Simulation summary

At the HISS+SOC level, tetragonal AgHg2GaS4 (I-42m) (biaxially strained by -1% in the (001) plane) (remark: without LO-TO splitting) shows a highest zone-center phonon frequency of 355 cm⁻¹. According to r2SCAN+D3(BJ), monoclinic SiSSe (C2/m) (remark: without LO-TO splitting) has a highest zone-center phonon frequency of 577 cm⁻¹. At the r2SCAN+D3(BJ) level, hexagonal Ba2MgCl6 (P-62m) (remark: without LO-TO splitting) shows a highest zone-center phonon frequency of 260 cm⁻¹. According to SevenNet-l3i5 (machine-learned potential), tetragonal ordered Mg0.2Zn0.8S0.2Se0.8 (I-4m2) (ε_[001] = -1%, uniaxial) (remark: without LO-TO splitting) has a highest zone-center phonon frequency of 316 cm⁻¹.